DFT results

As on Ga's site next to O on As's site in zinc-blende GaAs [F-43m] (charge 0, spin 1/2, about C3v symmetry, nucleus: As with 3 Ga at 2.45 to 2.48 Å and 1 As at 2.49 Å, 2.49 Å from the atom with the most spin, mean of 3 alike) was studied in DD-PBE0 on HSE06 geometries (remark: this charge is never the stable one; the cell is far too small for this state; the isotropic part lacks core polarization), where its Fermi contact hyperfine constant of ⁷⁵As equals 111 MHz and its axial hyperfine interaction parameter b for ⁷⁵As (where A∥ = a + 2b) equals 6.09 MHz.

Within LC-ωPBE-D3(BJ)/SMD//B3LYP-D4, aqueous-phase oxidation of the Si-Si bond of Si(OH)3-Si(GeH3)3 (SiGe cluster model) by PAA (stepwise oxidation mechanism, 3 additional explicit waters, etchant concentration 1 mol/L) (remark: this method missed its lab check; in ωB97M-V/SMD it lies below a neighboring minimum, so is no barrier from that side) is found to have a free energy of the hydrogen-transfer transition state TS2 with respect to the isolated reactants at 25 °C of 56.0 kJ/mol.

the gas-phase dissociation CoCp(CO)(NCMe)⁺ → CoCp(NCMe) + CO⁺ (NCMe: acetonitrile) was studied in ωB97M-V//ωB97X-D3(BJ) (remark: not checked against measurements; the double hybrid and the other functionals disagree; a ground state's spin is unsure), where its D(0 K) equals 9.46 eV.

Within r2SCAN+rVV10, a surface O atom (bonded to 2 Hf, and to W of the adsorbate; 0.2 Å above the adsorbate-free surface's top heavy atom) beside the adsorbed product of the step WF6 → WF5* + F* on bare, unpassivated (-111) surface of the monoclinic polymorph of HfO2 (at a coverage of 0.76/nm²) (remark: the product may have lower forms) is found to have an O-Hf bond length (min) of 2.23 angstrom, a longest O-Hf bond distance of 2.33 angstrom and a r(O_surf–W_ads) of 1.88 angstrom.

Within r2SCAN+rVV10, the reaction O-GaMe2* + tBuOH → O-GaMe(OtBu)* + CH4 (co-reactant's ligand exchange; following O-H* + GaMe3 → O-GaMe2* + CH4; the grafted Ga is bonded to one O and one OH of the surface) on α-cristobalite SiO2(101) with 4.9 single silanols per nm² (1.63 nm² cell) is found to have a newly formed Ga–O bond distance in the final state of 1.82 angstrom and a newly formed H–O bond distance in the final state of 0.98 angstrom.

Ge on Zr's site next to Ge on Zr's site in monoclinic ZrO2 [P21/c] (charge -1, spin 1/2, about C1 symmetry, nucleus: Ge with 3 O at 1.83 to 1.87 Å, part of the defect and with the most spin) was studied in r2SCAN on HSE06 geometries (remark: this charge is never the stable one; the isotropic part lacks core polarization), where its a_iso(⁷³Ge) equals -987 MHz and its uniaxial part (A∥ − A_iso)/2 of the Ge-73 hyperfine tensor equals -15.1 MHz.

The Fe_{Ga}–F_{N} center in α-gallium(III) nitride (charge +1, spin 2, about Cs symmetry, nucleus: Ga with 4 N at 1.94 to 1.96 Å, 2.88 Å from the atom with the most spin, mean of 2 alike) was studied in HSE06, where its e²qQ/h for ⁶⁹Ga equals 3.43 MHz, its η_EFG equals 0.62, its site spin magnetisation (Voronoi-cell integration) equals 0.001 electrons, its s-projected spin magnetization within the atom's PAW sphere equals 0.002 electrons, its p-orbital spin population in the atom's PAW sphere equals 0.002 electrons and its d-projected spin magnetization within the atom's PAW sphere equals 0.001 electrons.

Within r2SCAN, Co on the Cu site at the CSL interface between Al-terminated θ-CuAl2(001) and O-terminated α-quartz SiO2(0001) (substitutional solute on the Cu sublattice at 2.2 Å from the interfacial plane, 1.08 nm² per solute, 3:5 supercell matching, rotation 15°, in-plane strain in SiO2 of 3.5% and -0.4%) (remark: not checked against measurements; an idealized interface, with no sites tried inside the SiO2; the partner has distorted) is found to have a segregation energy relative to a substitutional site in bulk CuAl2 (negative = favorable segregation) of -0.44 eV.

The C_{N} defect in cubic boron nitride (spin magnetic moments of 1 and 0 μB in charge states 0 and -1, respectively) was studied in HISS (remark: such values missed their lab check), where its PL band width W(0 K) for electron capture by the 0 state equals 0.93 eV.

Within RPBE//rev-vdW-DF2, *HCHO → *CH2 + *O over Rh(100) (remark: not checked against measurements) is found to have a surface reaction energy ΔE, each adsorbate in its own cell of 0.06 eV.

Al(C2H5)2Cl* on Al/Ni-terminated NiAl(110) was studied in detailed balance with unit sticking on r2SCAN+rVV10//rev-vdW-DF2 (remark: the same calculation in rev-vdW-DF2 missed its lab check on binding energies), where its log10 of the desorption rate constant in s⁻¹ at 200 °C equals 2.3.

the wet acid-etch step hydrolysing the Y-O bond of Y(OH)2(H2O)-OSi(OH)3, a cluster model of Y silicate, with H3O⁺ in water (with 3 extra water molecules treated explicitly, 1 mol L⁻¹ etchant, via hydrolysis) was studied in ωB97M-V/C-PCM//B3LYP-D4 (remark: this method missed its lab check; includes the metal's uptake of water; the metal may hold too few waters; forms with a further bridge, which can be much lower, were left out), where its relative Gibbs energy of the post-reaction complex (25 °C, separated reactants as zero) equals -119.4 kJ/mol.

An O atom (bonded to 1 In, 1 Ga and 1 Zn; 3.37 Å from the defect) at two interstitial H from a split H2 (charge 0; as one H on metal and a hydroxyl; the metals nearest to either H are Zn at 1.7 Å, Zn at 1.7 Å, Zn at 2.3 Å, Ga at 2.4 Å and Ga at 2.6 Å) in a-InGaZnO4 at a low density of 5.53 g/cm³ was studied in LAK on r2SCAN geometries (remark: such values missed their lab check; a learned potential made the glass), where its ¹⁷O NMR quadrupolar coupling parameter C_Q equals 4.34 MHz.

Within rev-vdW-DF2, the band of the Mo-Cl stretch of Cl bonded to Mo (one mode per cell) at the reacting site after the step MoO2Cl2 → MoO2Cl* + Cl* on bare Cu(100) (1.0 nm² cell) (remark: not checked against measurements; the product may have lower forms) is found to have an I_IR per cell (E ⊥ surface) of 33 km/mol.

The recoil ejection of N from the surface of clean Mo(110) + 3.6 N/nm² (7.295 eV N recoil perpendicular to and away from the surface, outermost site, 3 N–Mo surface bonds, cell area 0.84 nm², 0 K, one run) was studied in r2SCAN molecular dynamics, where its maximum attractive force on the departing N atom equals 6.01 eV/Å, its height gained by the nitrogen atom at the force maximum equals 0.80 angstrom, its off-normal flight angle at the point of N escape equals 1 degrees, its lateral translational energy of N upon detachment from the surface equals 0.00 eV, its total kinetic energy of the slab atoms at the moment the N comes clear equals 0.17 eV and its max. displacement in the slab as the N gets clear equals 0.15 angstrom.

Within r2SCAN+rVV10, the reaction Si-H* + Al(iBu)3 → Si-Al(iBu)2* + isobutane (ligand exchange on a hydrogen-ended surface) on Si(100)-(2×1):H (one H per dimer atom) (cell area 1.18 nm²) (remark: not checked against measurements; crowded by its periodic images) is found to have a forward barrier from the adsorbed state of 0.90 eV, a relative energy of the TS (separated reactants = 0) of 0.05 eV, a reverse barrier from the adsorbed products of 1.33 eV and an overall activation energy (maximum energy increase from any state to any later state, including desorption) of 0.90 eV.

A vanadium substitutional on Zn in cubic zinc(II) sulfide was studied in HSE06 (remark: this method missed its lab check on levels), where its emission FWHM at 300 K for hole capture in charge state 0 equals 0.39 eV.

Within rev-vdW-DF2, the reaction CH3OH* → CH3O* + H* on Ir(111) precovered with 1.9 (Cp) per nm² (1.61 nm² cell) (remark: not checked against measurements; the layer has a lower arrangement that the search missed) is found to have a surface reaction energy ΔE, each adsorbate in its own cell of -0.06 eV.

an intermediate of the gas-phase insertion BCl3 + GeH2 → BCl2GeH2Cl (singlet, with both the old and the new bonds, off the path) was studied in ωB97M-V//ωB97X-D3(BJ) (remark: not checked against measurements), where its H(298 K) − ΣH(free reactants, 298 K) equals -70.5 kJ/mol.

gaseous PCl2(hmds) (name: (bis(trimethylsilyl)amino)dichlorophosphine) was studied in ωB97X-D3(BJ), where its center–ligand internuclear distance R(P–Cl) equals 2.082 angstrom, its P–N distance equals 1.655 angstrom, its chlorine–phosphorus–chlorine angle equals 98 degrees, its θ_min(Cl–P–N) equals 103 degrees and its max. bond angle Cl-P-N equals 104 degrees.

Cl/β-Si3N4(0001) (reconstructed, no other adsorbates, Cl coverage 9.3 nm⁻²) (1.50 nm² supercell) was studied in r2SCAN+rVV10 (remark: a rebuilt layer, which a real surface needn't reach; from a provisional projection), where its mean Cl-Si ICOHP for added Cl bonded to 1 Si equals -7.87 eV and its ICOBI-derived mean bond order of Cl–Si bonds formed by added Cl having 1 Si in the first coordination shell equals 0.89.

polar o-HfO2 co-doped with cation-site La (6.25%) and anion-site H (3.12%) (stress-free, one Hf30La2O62H2 SQS, monodomain, 1 = long axis, 3 = polarization direction with fluorite as the nonpolar reference) was studied in r2SCAN (remark: not checked against measurements), where its e33 equals -1.34 C/m², its e31 equals -1.89 C/m², its e32 equals -1.45 C/m², its e15 equals -0.34 C/m² and its e24 equals 0.54 C/m².

Within HSE06, the Sc_{Hf}–Al_{Hf} center in ordered Hf0.5Zr0.5O2 [Pc] (polar orthorhombic phase, Hf and Zr in alternate (001) planes, charge -1, spin 1/2, about C1 symmetry, nucleus: Zr with 7 O at 2.02 to 2.33 Å, 2.33 Å from the atom with the most spin) (remark: this charge is never the stable one; the isotropic part is numerically unsure by about 3 MHz; the isotropic part lacks core polarization) is found to have a smallest-magnitude principal value of the ⁹¹Zr hyperfine tensor of 4.19 MHz, a zirconium-91 principal hyperfine coupling (intermediate in magnitude) of 5.34 MHz and a zirconium-91 principal hyperfine coupling (largest in magnitude) of 5.78 MHz.

A vacancy of Ge next to interstitial Li in diamond-cubic Ge [Fd-3m] (net spin 1 μB at charge -2 and 0 μB at charge -3) was studied in HSE06 (remark: from an extrapolated curve; such barriers missed their lab check, and real ones can be far lower), where its classical barrier for electron capture at charge state -2 (configuration-coordinate diagram) equals 0.00 eV.